Computed values

r2SCAN predicts that the (Sn$_{\mathrm{In}}$ + O$_{\mathrm{P}}$) complex in zinc blende InP (No. 216) (charge 0, C3v symmetry, atom: the defect's O, with 3 In as neighbours) has a single-atom spring constant k$_{max}$ along the stiffest direction with all other atoms clamped of 9.64 eV/Å², a self-force constant along the middle principal axis with the rest of the lattice frozen of 9.63 eV/Å² and a minimum principal value of the onsite force-constant tensor Φ$_{ii}$ (all other atoms clamped) of 2.12 eV/Å².
r2SCAN gives B on C's site next to O on C's site in 4H-SiC (P63mc) (4H polytype, charge 0, Cs symmetry, atom: the defect's O, with 3 Si as neighbours) a single-atom spring constant k$_{max}$ along the stiffest direction with all other atoms clamped of 16.3 eV/Å², a self-force constant along the middle principal axis with the rest of the lattice frozen of 13.0 eV/Å² and a minimum principal value of the onsite force-constant tensor Φ$_{ii}$ (all other atoms clamped) of 6.63 eV/Å².
r2SCAN predicts that the (V$_{\mathrm{Ga}}$ + S$_{\mathrm{As}}$) complex in zinc blende AsGa (No. 216) (charge 0, C3v symmetry, atom: the defect's S, with 3 Ga as neighbours) (remark: the ground state's spin is unsure; a nearby empty level may soften the modes too much; another spin is lower in r2SCAN) has a single-atom spring constant k$_{max}$ along the stiffest direction with all other atoms clamped of 8.73 eV/Å², a self-force constant along the middle principal axis with the rest of the lattice frozen of 8.72 eV/Å² and a minimum principal value of the onsite force-constant tensor Φ$_{ii}$ (all other atoms clamped) of 4.11 eV/Å².
r2SCAN gives Al on Si's site next to Si on Hf's site in HfSiO4 (I41/amd) (charge -2, C1 symmetry, atom: the defect's Al, with 4 O as neighbours) a single-atom spring constant k$_{max}$ along the stiffest direction with all other atoms clamped of 44.2 eV/Å², a self-force constant along the middle principal axis with the rest of the lattice frozen of 26.8 eV/Å² and a minimum principal value of the onsite force-constant tensor Φ$_{ii}$ (all other atoms clamped) of 23.5 eV/Å².
r2SCAN predicts that the (S$_{\mathrm{O}}$ + N$_{\mathrm{O}}$) complex in wurtzite OZn (No. 186) (charge +2, C1 symmetry, atom: the defect's S, with 1 N and 3 Zn as neighbours) has a single-atom spring constant k$_{max}$ along the stiffest direction with all other atoms clamped of 21.1 eV/Å², a self-force constant along the middle principal axis with the rest of the lattice frozen of 11.6 eV/Å² and a minimum principal value of the onsite force-constant tensor Φ$_{ii}$ (all other atoms clamped) of 6.95 eV/Å².
r2SCAN gives the (N$_{\mathrm{O}}$ + Mo$_{\mathrm{In}}$) complex in bixbyite In$_{2}$O$_{3}$ (charge +1, C1 symmetry, atom: the defect's N, with 1 Mo, 3 In and 2 O as neighbours) a single-atom spring constant k$_{max}$ along the stiffest direction with all other atoms clamped of 33.7 eV/Å², a self-force constant along the middle principal axis with the rest of the lattice frozen of 7.84 eV/Å² and a minimum principal value of the onsite force-constant tensor Φ$_{ii}$ (all other atoms clamped) of 6.42 eV/Å².
r2SCAN predicts that the (V$_{\mathrm{O}}$ + N$_{\mathrm{O}}$) complex in o-HfO$_{2}$ (No. 29) (charge +3, at a 3-fold site of O, C1 symmetry, atom: the defect's N, with 1 O and 3 Hf as neighbours) has a single-atom spring constant k$_{max}$ along the stiffest direction with all other atoms clamped of 26.0 eV/Å², a self-force constant along the middle principal axis with the rest of the lattice frozen of 13.3 eV/Å² and a minimum principal value of the onsite force-constant tensor Φ$_{ii}$ (all other atoms clamped) of 6.61 eV/Å².
r2SCAN predicts that Ge on Ga's site next to interstitial F in wurtzite GaN (P63mc) (charge 0, Cs symmetry, atom: the defect's F, with 1 Ge, 2 Ga and 6 N as neighbours) (remark: further local modes may be missing) has a single-atom spring constant k$_{max}$ along the stiffest direction with all other atoms clamped of 17.2 eV/Å², a self-force constant along the middle principal axis with the rest of the lattice frozen of 16.1 eV/Å² and a minimum principal value of the onsite force-constant tensor Φ$_{ii}$ (all other atoms clamped) of 12.4 eV/Å².
r2SCAN gives Zr on Al's site next to interstitial N in wurtzite AlN (P63mc) (charge -2, Cs symmetry, atom: the defect's N, with 5 Al, 1 Zr and 3 N as neighbours) a single-atom spring constant k$_{max}$ along the stiffest direction with all other atoms clamped of 31.7 eV/Å², a self-force constant along the middle principal axis with the rest of the lattice frozen of 22.8 eV/Å² and a minimum principal value of the onsite force-constant tensor Φ$_{ii}$ (all other atoms clamped) of 17.3 eV/Å².